Computed values

Calculations on the loss of one H atom from adsorbed MoHF4 to the Mo(110) surface, leaving MoF4* and H* with rev-vdW-DF2 (remark: this method puts whole depositions too far uphill) yield a reaction energy (each species adsorbed separately) of -0.55 eV.
With DFT (PBEsol), we obtain for the (30-31)[1-210] symmetric tilt grain boundary in AlB2-type TiB2 (remark: not checked against measurements) a work of separation of 6.27 J/m².
With DD-PBE0 on r2SCAN geometries, we obtain for one excess La atom in organosilicate low-k dielectric (SiCOH) with 1/4 of bridges as CH2 (net charge +1, Fermi energy at midgap, cell average over ground-state sites) (remark: not checked against measurements; the glass is a bond-switching model) a solution energy (against a free La atom) of -4.40 eV.
With r2SCAN+rVV10, we obtain for HNMe2 adsorbed on dried amorphous SiO2, with strained, exposed Si and 1.4 free OH per nm² (molecular adsorption, coverage 0.69 nm⁻²) (remark: one small patch, and a learned potential made the glass; the surface is metastable, as it has a lower form) a net Bader charge on the adsorbate of 0.07 e and a vacuum level shift on adsorption of -1.08 eV.
With HSE06-D3(BJ)//r2SCAN+rVV10, we obtain for the etch step CHF3(g) → CHF2 (on 1 O) + F (on 1 Ga) (CHF3 breaking its C-F bond) on bare amorphous InGaZnO4 (1.16 nm² cell) (remark: not checked against measurements; one patch of a glass that a learned potential made) an adsorption energy before reaction (negative if bound) of -0.62 eV and a reaction energy (from the separated reactants to the product) of -1.86 eV.
Calculations on perovskite KTaO3 ((001) film at -3% biaxial strain, space group P4mm) with DD-PBE0 on r2SCAN+rVV10 geometries (remark: not checked against measurements; functionals give different space groups) yield a calculated band gap of 4.17 eV.
Calculations on a surface O atom (bonded to 2 Al, and to Hf of the adsorbate; 2.1 Å below the adsorbate-free surface's top heavy atom) beside intact adsorbed HfCl4 on amorphous Al2O3 surface at a coverage of 7.2 F atoms per nm² (areal coverage of 0.90 per square nanometer) with r2SCAN on r2SCAN+rVV10 geometries (remark: one small patch, and a learned potential made the glass; the surface is metastable, as it has a lower form; at best metastable, as a reacted form is lower) yield a Bader charge of O (ground state) of -1.61 e and a Bader charge of O (with the core hole, counting its charge) of -0.92 e.
Calculations on CH3* on Cu(111) with r2SCAN+rVV10//rev-vdW-DF2 (remark: the same calculation in rev-vdW-DF2 missed its lab check) yield an adsorption energy (negative if bound) of -1.70 eV and a formation energy (against CH4(g) and H2(g)) of 0.65 eV.
With ωB97M-V//ωB97X-D3(BJ), we obtain for gaseous CoClBr2⁻ (anion of: dibromochlorocobalt) a ground-state spin multiplicity of 4.
With r2SCAN+rVV10, we obtain for Hf(NEtMe)4 adsorbed on Si(100)-(2×1), with one Cl on each dimer atom (molecular adsorption, coverage 0.42 nm⁻²) (remark: the gap nearly closes, so it's sensitive to the cell and method) a deformation energy of the surface of 0.00 eV, a deformation energy of the adsorbate of 0.07 eV, an interaction energy of the deformed adsorbate and surface of -0.74 eV and a nonlocal dispersion term of the adsorption energy of -0.52 eV.
With r2SCAN-D4/SMD//B3LYP-D4, we obtain for the aqueous cleavage of the Si-N bond of Si(SiH3)(NH2)2-NHSiH3 (a cluster model of silicon-rich nitride) by HF2⁻ (1 M etchant, 3 more waters treated explicitly, associative channel) (remark: this method missed its lab check; probably overstates the barrier, as another protonated group would leave first; ωB97M-V's Si-N barriers are far below those from measured etch rates) a Gibbs energy barrier at 25 °C (largest rise from the reactants or any minimum reached first) of 70.1 kJ/mol and a log10 of the Eyring rate per bond in s⁻¹ (25 °C, 1 mol/L of etchant) of 0.5.
Calculations on the fragmentation of MnCl into manganese and chlorine atoms in the vapor phase with PBE0-D3(BJ)//ωB97X-D3(BJ) (remark: not checked against measurements) yield a bond dissociation energy at 0 K of 3.75 eV.
With HSE06 on r2SCAN geometries, we obtain for an H atom (neighbours In at 1.80 Å (which has 4 O), Zn at 1.92 Å (4 O); nearest O at 2.66 and 2.70 Å) at an O vacancy holding one H (charge 0; as H on metal; the missing O was bonded to 1 In, 1 Ga and 1 Zn; nearest metals In at 1.9 Å, Zn at 2.1 Å, Ga at 2.3 Å, In at 3.3 Å and In at 3.4 Å) in amorphous phase of In-Ga-Zn-O with 2:3:1 cation stoichiometry (remark: not checked against measurements; a learned potential made the glass; it may ionize in a larger cell; this form is never the stable one in HSE06) an isotropic ¹H hyperfine coupling of 186 MHz, a principal ¹H hyperfine value (smallest in size) of 181 MHz, a principal ¹H hyperfine value (middle in size) of 182 MHz and a principal ¹H hyperfine value (largest in size) of 193 MHz.
With DD-PBE0 on HSE06 geometries, we obtain for aluminum substituting for silicon in hafnon (HfSiO4) (charge 0, spin 1/2, about Cs symmetry, nucleus: Al with 4 O at 1.70 to 1.82 Å, part of the defect, 1.82 Å from the atom with the most spin) (remark: a lower, rearranged state exists) a net spin on the atom (in its Voronoi cell) of -0.005 electrons.
With PBEsol ΔSCF on r2SCAN geometries, we obtain for the indium-fluorine pair (In_Sn–F_O) in rutile SnO2 (P42/mnm) (charge 0, atom: In with 5 O at 2.09 to 2.14 Å and 1 F at 2.29 Å, part of the defect) (remark: such values missed their lab check, which had only other elements) a core-level In 3d binding-energy shift (relative to In on Sn's site at charge -1) of 0.71 eV.
Calculations on a Zn atom (bonded to 6 O at 2.04 to 2.25 Å) in amorphous phase of In-Ga-Zn-O with 1:1:2 cation stoichiometry (defect-free quenched configuration #3) with HSE06 on r2SCAN geometries (remark: such values missed their lab check; a learned potential made the glass) yield a quadrupole coupling C_Q of ⁶⁷Zn of 8.8 MHz.
Calculations on an O atom (bonded to 1 In and 3 Zn; 3.72 Å from the defect) at an O vacancy holding two H (charge +2; as one H on metal and a hydroxyl; the missing O was bonded to 1 In and 2 Zn; nearest metals Zn at 1.9 Å, In at 2.2 Å, Zn at 2.4 Å, In at 3.1 Å and Zn at 3.6 Å) in amorphous phase of In-Ga-Zn-O with 2:1:3 cation stoichiometry with LAK on r2SCAN geometries (remark: such values missed their lab check; a learned potential made the glass) yield a quadrupole coupling C_Q of ¹⁷O of 4.14 MHz.
Calculations on silicon substituting for zirconium in ferroelectric orthorhombic ZrO2 (best-case growth conditions for incorporation, μ_Si = -7.16 eV and μ_Zr = -8.99 eV with the elemental standard states as zero) with r2SCAN with HSE06 band edges (remark: not checked against measurements) yield a formation energy with Fermi level at valence band top (charge 0) of 2.77 eV, a formation energy with Fermi level at valence band top (charge -1) of 7.56 eV, a formation energy with Fermi level at valence band top (charge -2) of 12.50 eV and a formation energy with Fermi level in mid gap of 2.77 eV.
With rev-vdW-DF2, we obtain for CH3CCH2* dissociation to CH3CCH* + H* on the CoSi(100) surface exposing both Co and Si (remark: not checked against measurements) a reaction energy (each species adsorbed separately) of 0.71 eV.
With DFT (r2SCAN), we obtain for an O vacancy near the interface of orthorhombic Hf0.5Zr0.5O2(100) on amorphous SiO2 (1.8 Å into the orthorhombic Hf0.5Zr0.5O2 from interface 1, total charge +1, reaction: H in the O vacancy → the vacancy + H on a nearby anion) (remark: one path at one site in one model; only H's modes are counted; not checked against measurements) a zero-point correction to the forward barrier (with hydrogen) of -0.003 eV, a zero-point correction to the forward barrier (with deuterium) of -0.002 eV, a zero-point correction to the reverse barrier (with hydrogen) of -0.134 eV, a zero-point correction to the reverse barrier (with deuterium) of -0.095 eV, a zero-point correction to the reaction energy (with hydrogen) of 0.132 eV and a zero-point correction to the reaction energy (with deuterium) of 0.093 eV.
Calculations on gaseous Te(NCO)2 (name: bis(isocyanato)tellurium) with binary-encounter-Bethe (BEB) theory on Hartree-Fock orbitals with an ωB97M-V threshold (remark: not checked against measurements) yield a total electron-impact ionization cross section at 70 eV of 11.9 Å², a total electron-impact ionization cross section at 100 eV of 11.9 Å², a total electron-impact ionization cross section at 200 eV of 9.79 Å², a total electron-impact ionization cross section at 500 eV of 5.94 Å² and a total electron-impact ionization cross section at 1000 eV of 3.65 Å².
With DFT (r2SCAN), we obtain for interstitial H in amorphous In-Ga-Zn-O with an In:Ga:Zn atomic ratio of 3:1:1 (+1 charge state, OH with O bonded to Zn (2.12 Å) and In×2 (2.22/2.23 Å), d(H···O) = 2.06 Å to the next O) (remark: a learned potential made the glass; this method's wavenumbers just missed their lab check) a harmonic O-H stretch wavenumber of 3563 cm-1, a O-H bond length of 0.975 Å and a Bader charge of H of 0.58 e.
With hybrid DFT (HSE06), we obtain for Sc substitutional at the Mo site of freestanding single-layer 2H-MoSe2 (remark: such values missed their lab check) a transition level above valence band (-1/-2) of 1.78 eV, a transition level below conduction band (-1/-2) of 0.19 eV and a transition level relative to the vacuum level (-1/-2) of -3.94 eV.
With rev-vdW-DF2, we obtain for XeF2 adsorbed on the clean Pt(111) surface (molecular adsorption, coverage 0.94 nm⁻²) (remark: the same calculation in r2SCAN+rVV10 missed its lab check; at best metastable, as a reacted form is lower in r2SCAN+rVV10) an adsorption energy (negative if bound) of -0.35 eV.
With r2SCAN with spin–orbit coupling + Boltzmann transport with a constant relaxation time, we obtain for padmaite (BiPdSe) (crystal structure from r2SCAN) (remark: the same calculation in r2SCAN missed its lab check on Hall coefficients for a constant mean free path; the mean Hall coefficient's sign depends on the scattering that is assumed) an ordinary weak-field Hall coefficient at 295 K (negative if electron-like) of -7.18 ×10⁻¹⁰ m³/C.
Calculations on HfCl4 adsorbed on a full inhibitor layer of 3-hexyne (bound by hexyne + H* → C6H11*; 2.7 per nm²) on amorphous TiO2 surface bearing 4.1 OH groups per nm² (10 Pa gas pressure, 1.46 nm² cell) with transition-state theory on optB88-vdW//r2SCAN+rVV10 (remark: not checked against measurements; one patch of a glass that a learned potential made; with estimated vibrations) yield a log10 of the equilibrium fractional coverage by the intact molecule, ignoring reactions (250 °C) of 0.0.
With CCSD(T)//PBE0-D3(BJ), we obtain for the gas-phase reaction SnMe3(vinyl) → SnHMe3 + C2H2 (remark: not checked against measurements) an activation enthalpy at 298 K (one step) of 333.4 kJ/mol.
Calculations on the reaction PH3(g) → PH2* + H* (dissociative adsorption; PH2 goes to the Ga atom and H to the As atom) at the two atoms of one dimer (bare Ga and bare As) on c(4×4)α reconstruction of clean GaAs(001) (dimer in the middle position of its block, in-plane cell area 1.28 nm²) with HSE06-D3(BJ)//r2SCAN+rVV10 (remark: r2SCAN+rVV10 missed its lab check on barriers) yield an activation barrier (from the adsorbed state) of 1.39 eV, a transition-state energy (relative to the separated reactants) of 0.48 eV and a reverse barrier of 1.07 eV.
With r2SCAN+rVV10, we obtain for monoclinic (P21/c) Hf0.5Zr0.5O2 with Cd on 3.12% of the cation sites and compensating vacancies on 1.56% of the O sites (stress-free, one quasi-random Zr16Hf15CdO63 cell) (remark: not checked against measurements) a Hill bulk modulus of 184 GPa and a Hill shear modulus of 93 GPa.
With scalar-relativistic r2SCAN, we obtain for the He + I system (two neutral atoms in free space) (screened-to-unscreened ratio of the internuclear potential, for the lowest state found) (remark: not checked against measurements) a screening function (1.4 Å apart) of 0.00589, a screening function (1.5 Å apart) of 0.00456, a screening function (1.6 Å apart) of 0.00353, a screening function (1.8 Å apart) of 0.00210, a screening function (2 Å apart) of 0.00122 and a screening function (2.2 Å apart) of 0.000691.
Calculations on SrNiGe (Pnma) (r2SCAN-relaxed structure, b < a < c) with PBEsol + Boltzmann transport with a constant relaxation time (remark: the same calculation in r2SCAN missed its lab check on Hall coefficients for a constant mean free path; so anisotropic that a polycrystal's value can lie far from the mean) yield an ordinary weak-field Hall coefficient at 295 K (negative if electron-like) (field along a) of 0.442 ×10⁻¹⁰ m³/C, an ordinary weak-field Hall coefficient at 295 K (negative if electron-like) (field along b) of -2.01 ×10⁻¹⁰ m³/C, an ordinary weak-field Hall coefficient at 295 K (negative if electron-like) (field along c) of -2.74 ×10⁻¹⁰ m³/C and an ordinary weak-field Hall coefficient at 295 K (negative if electron-like) (averaged over directions) of -1.44 ×10⁻¹⁰ m³/C.
Calculations on the reaction O-H* + Ru(tmm)(CO)3 → O-Ru(CO)3(tmm·H)* (Ru(tmm)(CO)3 = tricarbonyl(trimethylenemethane)ruthenium) at a full inhibitor layer of acetic acid (bound by AcOH + OH* → C2H3O2* + H2O; 3.9 per nm²), less one molecule per cell, on amorphous Ta2O5 surface bearing 4.7 OH groups per nm² (10 Pa gas pressure, 1.27 nm² cell) with transition-state theory on rev-vdW-DF2//r2SCAN+rVV10 (remark: not checked against measurements; one patch of a glass that a learned potential made; the slab has a lower form; with estimated vibrations) yield a Arrhenius activation energy of the reaction from the adsorbed state (250 °C) of 0.97 eV, a log10 of the rate constant of the reaction from the adsorbed state in s⁻¹ (250 °C) of 3.3, a log10 of the reverse rate constant in s⁻¹ (250 °C) of 8.4 and a log10 of the forward rate per site in s⁻¹, ignoring the reverse reaction (250 °C) of -1.5.